Computed values

With RPBE, we obtain for an adsorbed Pt monomer on Cu(111) stretched biaxially by 3% (remark: not checked against measurements) a hopping diffusion barrier E_hop along the lowest-barrier direction of 0.053 eV.

With rev-vdW-DF2, we obtain for one Pt adatom on unpassivated Ge(100) with buckled Ge–Ge dimers in a p(2×2) arrangement (remark: the same calculation in r2SCAN+rVV10 missed its lab check on barriers; the adatom is metastable, as it's lower once it enters or rearranges the surface; it may sink or react before it hops) a hopping diffusion barrier E_hop along the lowest-barrier direction of 0.422 eV and an activation energy for adatom hopping in the second easiest direction of 0.575 eV.

Calculations on one Pb adatom on a single-layer h-BN sheet with rev-vdW-DF2 (remark: the same calculation in r2SCAN+rVV10 missed its lab check on barriers; the search for paths was incomplete; a saddle lies slightly off the traced path) yield a hopping diffusion barrier E_hop along the lowest-barrier direction of 0.165 eV.

With RPBE, we obtain for a single In adatom on Au(100) (remark: the same calculation in r2SCAN+rVV10 missed its lab check on barriers) a hopping diffusion barrier E_hop along the lowest-barrier direction of 0.276 eV and an activation energy for adatom exchange with a surface atom of 0.199 eV.

With RPBE, we obtain for a single tungsten adatom on the (111) surface of aluminum whose outermost layer is 25 at.% tungsten (remark: not checked against measurements; the adatom is partly embedded, or the surface buckles under it; the added element's arrangement is assumed) a hopping diffusion barrier E_hop along the lowest-barrier direction of 2.152 eV and an activation energy for adatom exchange with a surface atom of 0.516 eV.

Calculations on a Co adatom on Ag(110) with PBEsol (remark: the same calculation in r2SCAN+rVV10 missed its lab check on barriers; the adatom is metastable, as it's lower once it enters or rearranges the surface) yield a hopping diffusion barrier E_hop along the lowest-barrier direction of 0.344 eV, an activation energy for adatom hopping in the second easiest direction of 1.485 eV and an activation energy for adatom exchange with a surface atom of 0.329 eV.

With rev-vdW-DF2, we obtain for a single indium adatom on the clean tantalum-terminated (0001) surface of θ-TaN (remark: the same calculation in r2SCAN+rVV10 missed its lab check on barriers) a hopping diffusion barrier E_hop along the lowest-barrier direction of 0.080 eV.

With PBEsol, we obtain for a single Nb adatom on Mo(211) (remark: the same calculation in r2SCAN+rVV10 missed its lab check on barriers) a hopping diffusion barrier E_hop along the lowest-barrier direction of 0.515 eV, an activation energy for adatom hopping in the second easiest direction of 2.513 eV and an activation energy for adatom exchange with a surface atom of 1.248 eV.

With RPBE, we obtain for a Ga adatom on Co(0001) (remark: the same calculation in r2SCAN+rVV10 missed its lab check on barriers) a hopping diffusion barrier E_hop along the lowest-barrier direction of 0.041 eV.

Calculations on isolated Co_ad on Pt(111) with a 1/4 ML S adlayer with RPBE (remark: not checked against measurements; the added element's arrangement is assumed) yield a hopping diffusion barrier E_hop along the lowest-barrier direction of 0.429 eV.

With PBEsol, we obtain for a Na adatom on Ta(110) (remark: the same calculation in r2SCAN+rVV10 missed its lab check on barriers) a hopping diffusion barrier E_hop along the lowest-barrier direction of 0.034 eV.

With r2SCAN+rVV10, we obtain for a single Re adatom on Hf(0001) (remark: this method missed its lab check on barriers; the program warned about an electronic state; the slab's magnetism may be an artefact) a hopping diffusion barrier E_hop along the lowest-barrier direction of 0.157 eV.

With r2SCAN+rVV10, we obtain for a Nb adatom on Os(0001) (remark: this method missed its lab check on barriers) a hopping diffusion barrier E_hop along the lowest-barrier direction of 0.535 eV.

With rev-vdW-DF2, we obtain for N_1 on monolayer MoSe₂ (remark: the same calculation in r2SCAN+rVV10 missed its lab check on barriers; the adatom is metastable, as it's lower once it enters or rearranges the surface; it may sink or react before it hops) a hopping diffusion barrier E_hop along the lowest-barrier direction of 1.614 eV.

With PBEsol, we obtain for a lone Co adatom on biaxially stretched graphene (3% tensile strain) (remark: the same calculation in r2SCAN+rVV10 missed its lab check on barriers) a hopping diffusion barrier E_hop along the lowest-barrier direction of 0.740 eV.

Calculations on one Ga adatom on Cl/Si(100)-(2×1) with Cl–Si–Si–Cl dimers with rev-vdW-DF2 (remark: the same calculation in r2SCAN+rVV10 missed its lab check on barriers) yield a hopping diffusion barrier E_hop along the lowest-barrier direction of 0.335 eV.

With PBEsol, we obtain for a single Ti adatom on Ti(0001) under 3% biaxial compressive strain (remark: not checked against measurements; the search for paths was incomplete; the clean slab's structure differs between functionals) a hopping diffusion barrier E_hop along the lowest-barrier direction of 0.013 eV.

With RPBE, we obtain for a single Hf adatom on clean RuAl(110) (remark: the same calculation in r2SCAN+rVV10 missed its lab check on barriers) a hopping diffusion barrier E_hop along the lowest-barrier direction of 1.280 eV.

With PBEsol, we obtain for a Rh adatom on Pd(100) (remark: the same calculation in r2SCAN+rVV10 missed its lab check on barriers) a hopping diffusion barrier E_hop along the lowest-barrier direction of 1.103 eV and an activation energy for adatom exchange with a surface atom of 0.635 eV.

Calculations on an isolated Sb adatom on clean β-Si₃N₄(0001) with HSE06//r2SCAN+rVV10 (remark: the same calculation in r2SCAN+rVV10 missed its lab check on barriers; the surface is metastable, as it has a lower form) yield a hopping diffusion barrier E_hop along the lowest-barrier direction of 1.717 eV.

With HSE06//r2SCAN+rVV10, we obtain for a single In adatom on monolayer 1T-ZrS2 (remark: the same calculation in r2SCAN+rVV10 missed its lab check on barriers; the program warned about an electronic state; may depend on the cell and k-mesh) a hopping diffusion barrier E_hop along the lowest-barrier direction of 0.098 eV.

With rev-vdW-DF2, we obtain for a single N adatom on clean MgO(100) (remark: the same calculation in r2SCAN+rVV10 missed its lab check on barriers; assumes that the spin changes freely along the path) a hopping diffusion barrier E_hop along the lowest-barrier direction of 0.956 eV.

With RPBE, we obtain for a single Ga_ad on clean NiSi(010) (standard Pnma setting, b shorter than a and c) (remark: the same calculation in r2SCAN+rVV10 missed its lab check on barriers; probably depends on the cell's size; the thin slab distorts; the surface is metastable, as it has a lower form) a hopping diffusion barrier E_hop along the lowest-barrier direction of 0.499 eV and an activation energy for adatom hopping in the second easiest direction of 0.817 eV.

Calculations on a single W adatom on a 1-ML pseudomorphic Ru overlayer on Ir(111) with PBEsol (remark: not checked against measurements; the added element's arrangement is assumed) yield a hopping diffusion barrier E_hop along the lowest-barrier direction of 0.639 eV.